Simulation summary

r²SCAN gives Al1 Ni2 Y1 (Pmmn) a CIE L* of 81, an a* (CIELAB colour) of 2, a b* (CIELAB color) of 6 and a colour coordinate C* (CIELAB) of 6.
r²SCAN predicts that Ti4MoCo3 (P4/mmm) has a CIE L* of 78, an a* (CIELAB colour) of 0.00, a b* (CIELAB color) of -2 and a colour coordinate C* (CIELAB) of 2.
r2SCAN shifted to the HSE06 gap gives Be1 H3 O5 P1 (Pna21) a photon energy at which the direct absorption coefficient reaches 1 μm⁻¹ of 8.73 eV, a theoretical optical absorption onset relative to Eg of 1.22 eV, a photon energy at which the direct absorption coefficient reaches 10 μm⁻¹ of 9.46 eV, a direct absorption coefficient at 589 nm of 0.00 per μm and an ideal PCE at 0.5 μm absorber thickness (direct transitions only) of 0.0 %.
r²SCAN gives Au3 Ca4 In1 (Pmmm) a mean Bader basin volume V_Bader of Ca of 14.2 Å^3, a mean Bader basin volume V_Bader of Au of 34.7 Å^3 and a mean Bader basin volume V_Bader of In of 35.9 Å^3.
r2SCAN shifted to the HSE06 gap predicts that Fe1 H6 Mg1 Rb2 (P-3m1) has a photon energy at which the direct absorption coefficient reaches 1 μm⁻¹ of 3.81 eV, a theoretical optical absorption onset relative to Eg of 0.11 eV, a photon energy at which the direct absorption coefficient reaches 10 μm⁻¹ of 4.03 eV, a direct absorption coefficient at 589 nm of 0.00 per μm and an ideal PCE at 0.5 μm absorber thickness (direct transitions only) of 0.3 %.
r²SCAN predicts that Al1 Cu2 Hf2 In1 Ni2 (P-4m2) has a 5d-projected local density of states at the Fermi level per eV per hafnium atom of 0.65, a 3d-projected local density of states at the Fermi level per eV per nickel atom of 0.43, a 3d-projected local density of states at the Fermi level per eV per copper atom of 0.13, a 5s-projected local density of states at the Fermi level per eV per indium atom of 0.012, a 5p-projected local density of states at the Fermi level per eV per indium atom of 0.19 and a 3p-projected local density of states at the Fermi level per eV per aluminum atom of 0.27.
r2SCAN+rVV10 gives K3 Np1 S6 Tl2 (C2/m) a NN Np–S separation of 2.71 angstrom, a NN Tl–S separation of 2.83 angstrom and a NN K–S separation of 3.14 angstrom.
r²SCAN predicts that Cl1 F2 Li1 Pb1 (Cmcm) has a F 2p PDOS per atom integrated over occupied states of 5.7 and a normalized first moment of the occupied F 2p projected density of states about the VBM of -3.07 eV.
r2SCAN+rVV10 gives Ba1 Hf1 S1 Se2 (P4/mmm) a NN Hf–S separation of 2.47 angstrom, a NN Hf–Se separation of 2.61 angstrom and a NN Ba–Se separation of 3.59 angstrom.
r2SCAN+rVV10 shifted to the HSE06 gap gives Cl8 H2 K1 Ta1 (P-1) a long-wavelength index of refraction of 1.81, a high-frequency dielectric constant ε∞ of 3.27, a refractive index at a wavelength of 589 nm of 1.87, a long-wavelength birefringence of 0.058, a Δn at 589 nm of 0.061 and an Abbe number of 18.
r²SCAN gives ScRuIrSi (F-43m) an interband part of Im ε(ω) at a photon energy of 3 eV of 12 and an interband part of Im ε(ω) at a photon energy of 5 eV of 21.
r²SCAN gives La5 Pt2 Si2 (Cmce) a formation energy from the elements of -0.92 eV atom⁻¹.
r²SCAN predicts that O8 Pt4 Rb1 (R-3m) has a theoretical band gap Eg of 0.00 eV.
r²SCAN gives La5RhIr2 (Cmcm) a density of electronic states at εF of 0.63 per eV per atom.
HSE06 gives In1 S8 Zr4 (F-43m) a theoretical band gap Eg of 0.00 eV.
r²SCAN predicts that Sc2Pt4Al3 (Cmce) has a reflectivity at 450 nm of 43 %, a reflectivity at 550 nm of 49 %, a reflectivity at 633 nm of 56 % and a reflectivity at 650 nm of 57 %.
r2SCAN + spin-orbit coupling gives Ba2 La1 O6 Sb1 (R-3) a hole-band spin splitting of 0.00 meV, a valence-band spin-splitting constant of 0.00 eV Å, a conduction band spin-splitting energy of 0.00 meV and a coefficient α of the linear-in-k spin splitting in the conduction band of 0.00 eV Å.
r²SCAN gives Fe9 Hf1 La2 (R-3m) a La 5d PDOS per atom integrated over occupied states of 2.9, a lanthanum 5d band centre (filled states only, Fermi level at zero) of -2.32 eV, a La 4f PDOS per atom integrated over occupied states of 0.2, a lanthanum 4f band centre (filled states only, Fermi level at zero) of -1.61 eV, a Hf 5d PDOS per atom integrated over occupied states of 3.0 and a hafnium 5d band centre (filled states only, Fermi level at zero) of -2.44 eV.
r2SCAN+rVV10 gives C26H24Cl2CoN4O8 (P-1) a NN H–O separation of 0.97 angstrom, a NN N–H separation of 1.02 angstrom, a NN H–C separation of 1.08 angstrom, a NN C–O separation of 1.25 angstrom, a NN N–C separation of 1.33 angstrom and a nearest-neighbour spacing d(C–C) of 1.39 angstrom.
r2SCAN shifted to the HSE06 gap gives UCm2N4 (Pbam) a theoretical optical absorption onset relative to Eg of 0.48 eV, a photon energy at which the direct absorption coefficient reaches 10 μm⁻¹ of 3.02 eV, a direct absorption coefficient at 589 nm of 0.00 per μm and an ideal PCE at 0.5 μm absorber thickness (direct transitions only) of 6.3 %.
r2SCAN+rVV10 gives C8H7FO2 (P21/c) a C 2p PDOS per atom integrated over occupied states of 2.7, a normalized first moment of the occupied C 2p projected density of states about the VBM of -5.28 eV, a H 1s PDOS per atom integrated over occupied states of 0.6, a normalized first moment of the occupied H 1s projected density of states about the VBM of -5.90 eV, an O 2p PDOS per atom integrated over occupied states of 4.6 and a normalized first moment of the occupied O 2p projected density of states about the VBM of -4.47 eV.
r²SCAN predicts that Ag1 Au1 Y2 (P4/mmm) has an average QTAIM charge of Y of 1.67 e, an average QTAIM charge of Ag of -1.43 e and an average QTAIM charge of Au of -1.90 e.
r2SCAN+U gives Ba3 Co1 O9 Sb2 (P63/mmc) a mean Bader basin volume V_Bader of Ba of 22.7 Å^3, a mean Bader basin volume V_Bader of Co of 9.0 Å^3, a mean Bader basin volume V_Bader of Sb of 8.9 Å^3 and a mean Bader basin volume V_Bader of O of 13.5 Å^3.
r²SCAN predicts that Cu2 O3 Si1 (Cmc21) has a pressure coefficient of the band gap dE_g/dP of -1.8 meV/GPa, a theoretical volume deformation potential of the band gap aV of 0.10 eV and a bulk modulus of elasticity of 53.3 GPa.